DFT results

At the ωB97M-V/SMD//B3LYP-D4 with no outer waters level, the aqueous conversion of [Ce(C5H7O2)(OH)(H2O)5]⁺ (dodecahedral, doublet, ligand bound by 2 carbonyl O) to [Ce(C5H7O2)(OH)(H2O)3]⁺ (octahedral, doublet, ligand bound by 2 carbonyl O) (balanced by liquid water; ligand, in any protonation state: acetylacetonate) (remark: not checked against measurements) shows a standard Gibbs energy change at 25 °C of -0.8 kJ/mol.
According to r²SCAN-D4/SMD//B3LYP-D4 with no outer waters, the aqueous conversion of [Ni(CHO2)(H2O)5]⁺ (octahedral, triplet, ligand bound by 1 carboxyl O) to [Ni(CHO2)(H2O)4]⁺ (octahedral, triplet, ligand bound by 2 carboxyl O) (balanced by liquid water; ligand, in any protonation state: formate) (remark: not checked against measurements) has a standard Gibbs energy change at 25 °C of 14.4 kJ/mol.
According to ωB97M-V/SMD//B3LYP-D4 with 12 explicit outer waters and a learned potential's vibrations, the aqueous conversion of [In(C2H3N3)(H2O)5]³⁺ (octahedral, singlet, ligand bound by 1 ring N, protonated at ring N) to [In(C2H3N3)(H2O)6]³⁺ (pentagonal bipyramidal, singlet, ligand bound by 1 ring N, protonated at ring N) (balanced by liquid water; ligand, in any protonation state: 1,2,3-triazole) (remark: not checked against measurements; unsure by about 10 kJ/mol) has a standard Gibbs energy change at 25 °C of 36.0 kJ/mol.
At the ωB97M-V/SMD//B3LYP-D4 with 12 explicit outer waters and a learned potential's vibrations level, the aqueous conversion of [Zr(NO3)(OH)3(H2O)2] (octahedral, singlet, ligand bound by 1 O) to [Zr(NO3)(OH)3(H2O)3] (capped octahedral, singlet, ligand bound by 1 O) (balanced by liquid water; ligand, in any protonation state: nitrate) (remark: not checked against measurements; unsure by about 10 kJ/mol) shows a standard Gibbs energy change at 25 °C of 15.0 kJ/mol.
According to ωB97M-V/SMD//B3LYP-D4 with no outer waters, the aqueous conversion of [OsO4(OH)2]²⁻ (distorted octahedral, singlet) to [OsO5]²⁻ (trigonal bipyramidal, singlet) (balanced with H2O(l)) (remark: not checked against measurements) has a standard Gibbs energy change at 25 °C of 1.8 kJ/mol.
According to ωB97M-V/SMD//B3LYP-D4 with no outer waters, the aqueous conversion of [VOCl2(OH)(H2O)2] (distorted octahedral, singlet) to [VOCl2(OH)(H2O)] (square pyramidal, singlet) (balanced with H2O(l)) (remark: not checked against measurements) has a standard Gibbs energy change at 25 °C of 8.0 kJ/mol.
At the PBE0-D3(BJ)/SMD//B3LYP-D4 with no outer waters level, the aqueous conversion of [CoF2(H2O)4] (octahedral, quartet) to [CoF2(H2O)2] (tetrahedral, quartet) (balanced by liquid water) (remark: not checked against measurements) shows a standard Gibbs energy change at 25 °C of -6.1 kJ/mol.
According to LC-ωPBE-D3(BJ)/SMD//B3LYP-D4 with no outer waters, the aqueous conversion of [Ce(OH)(H2O)7]³⁺ (dodecahedral, singlet) to [Ce(OH)(H2O)6]³⁺ (pentagonal bipyramidal, singlet) (balanced by liquid water) (remark: not checked against measurements) has a standard Gibbs energy change at 25 °C of 5.3 kJ/mol.
At the ωB97M-V/SMD//B3LYP-D4 with no outer waters level, the aqueous conversion of [Ce(C2HO4)(H2O)7]²⁺ (capped square antiprismatic, doublet, ligand bound by 2 carboxyl O, protonated at carboxyl O) to [Ce(C2HO4)(H2O)6]²⁺ (dodecahedral, doublet, ligand bound by 2 carboxyl O, protonated at carboxyl O) (balanced by liquid water; ligand, in any protonation state: oxalate) (remark: not checked against measurements) shows a standard Gibbs energy change at 25 °C of -4.6 kJ/mol.
According to ωB97M-V/SMD//B3LYP-D4 with no outer waters, the aqueous conversion of [Sn(OH)4(H2O)2] (distorted octahedral, singlet) to [Sn(OH)4(H2O)] (trigonal bipyramidal, singlet) (balanced by liquid water) (remark: not checked against measurements) has a standard Gibbs energy change at 25 °C of 6.1 kJ/mol.
According to PBE0-D3(BJ)/SMD//B3LYP-D4 with no outer waters, the aqueous conversion of [Mn(C6H4N3)(H2O)5]⁺ (octahedral, sextet, ligand bound by 1 ring N) to [Mn(C6H4N3)(H2O)4]⁺ (trigonal bipyramidal, sextet, ligand bound by 1 ring N) (balanced by liquid water; ligand, in any protonation state: benzotriazole) (remark: not checked against measurements; a structure keeps a stray imaginary mode) has a standard Gibbs energy change at 25 °C of 9.2 kJ/mol.
According to LC-ωPBE-D3(BJ)/SMD//B3LYP-D4 with no outer waters, the aqueous conversion of [Cu(C3H10N2)(H2O)]⁺ (distorted trigonal planar, singlet, ligand bound by 2 amine N) to [Cu(C3H10N2)(H2O)2]⁺ (tetrahedral, singlet, ligand bound by 2 amine N) (balanced by liquid water; ligand, in any protonation state: 1,3-diaminopropane) (remark: not checked against measurements) has a standard Gibbs energy change at 25 °C of 10.5 kJ/mol.
According to ωB97M-V/SMD//B3LYP-D4 with 12 explicit outer waters and a learned potential's vibrations, the aqueous conversion of [Ce(C3H2O4)(OH)(H2O)6] (square antiprismatic, doublet, ligand bound by 1 carboxyl O) to [Ce(C3H2O4)(OH)(H2O)4] (capped octahedral, doublet, ligand bound by 2 carboxyl O) (balanced by liquid water; ligand, in any protonation state: malonate) (remark: not checked against measurements; unsure by about 10 kJ/mol) has a standard Gibbs energy change at 25 °C of 31.0 kJ/mol.
At the r²SCAN-D4/SMD//B3LYP-D4 with no outer waters level, the aqueous conversion of [Sn(NO3)(H2O)3]⁺ (roughly square pyramidal, singlet, ligand bound by 2 O) to [Sn(NO3)(H2O)4]⁺ (square pyramidal, singlet, ligand bound by 1 O) (balanced by liquid water; ligand, in any protonation state: nitrate) (remark: not checked against measurements) shows a standard Gibbs energy change at 25 °C of 14.6 kJ/mol.
At the ωB97M-V/SMD//B3LYP-D4 with no outer waters level, the aqueous conversion of [Zn(OH)3(H2O)]⁻ (distorted tetrahedral, singlet) to [Zn(OH)3]⁻ (trigonal planar, singlet) (balanced by liquid water) (remark: not checked against measurements) shows a standard Gibbs energy change at 25 °C of 5.5 kJ/mol.
According to ωB97M-V/SMD//B3LYP-D4 with no outer waters, the aqueous conversion of [Ge(C3H2O4)(OH)3(H2O)]⁻ (distorted octahedral, singlet, ligand bound by 2 carboxyl O) to [Ge(C3H2O4)(OH)3]⁻ (trigonal bipyramidal, singlet, ligand bound by 2 carboxyl O) (balanced by liquid water; ligand, in any protonation state: malonate) (remark: not checked against measurements) has a standard Gibbs energy change at 25 °C of -14.3 kJ/mol.